First-principles data

Calculations on CuSr2 (1 0 1) [I4/mcm, no. 140] (d_slab = 5.1 Å) with HSEsol yield a calculated band gap of 0.00 eV.
With HSE06, we obtain for Zn2Zr4S (1 0 0) [C2/m, no. 12] (d_slab = 4.4 Å) a calculated band gap of 0.00 eV.
With HISS, we obtain for Co4HfGe6 [I-42m, no. 121] a calculated band gap of 0.00 eV.
With HSE06, we obtain for ordered GeS0.5Te0.5 [R3m, no. 160] a calculated band gap of 0.55 eV.
With HSE06, we obtain for a (100) slab of Ni2MgSi2 (≈11-Å-thick layer, indices in the ordered crystal's lattice basis) a calculated band gap of 0.00 eV.
Calculations on Ag2PtMg6 (10-10) [P-3m1, no. 164] (d_slab = 12.2 Å) with HSE06 yield a calculated band gap of 0.00 eV.
With HISS, we obtain for MnLi2TeO6 (1 0 0) [C2, no. 5] (d_slab = 7.1 Å) a calculated band gap of 3.69 eV.
Calculations on a sheet of HfSSe [C2/m] (1 layer) with r²SCAN+D3(BJ) yield a calculated band gap of 1.02 eV.
With HISS, we obtain for an ultrathin sheet of CrNbS5 [P2_1/m, no. 11] (layer number N = 1) a calculated band gap of 0.00 eV.
Calculations on diyttrium carbide electride (10-11) (d_slab = 12.2 Å) with WC yield a calculated band gap of 0.00 eV. When bulk Y2C (R-3m) is measured, the band gap is 0 eV (metallic, no gap).
Calculations on TiHfSi (10-10) [P-62m, no. 189] (d_slab = 12.0 Å) with HSE06 yield a calculated band gap of 0.00 eV.
Calculations on Pu4S3OF4 [I-42m, no. 121] with PBEsol (remark: doubtful) yield a calculated band gap of 0.00 eV.
With LDA, we obtain for PbK2SSe [P2_1/m, no. 11] a calculated band gap of 1.07 eV.
Calculations on Zr3S2Te2Se2 [P1, no. 1] with HSE06+D3(BJ) yield a calculated band gap of 0.65 eV.
With LDA (VWN), we obtain for Sr2SbBr [I4_1/amd, no. 141] a calculated band gap of 0.91 eV.
With HSE06, we obtain for the (100) surface of LaPt2Ge [Cmcm] (10.2 Å film) a calculated band gap of 0.00 eV.